O5RuW [#38] | DFT-HSE06 (remark: doubtful: it includes the strain energy of another functional's geometry) | enthalpy of formation: -1.48 eV per atom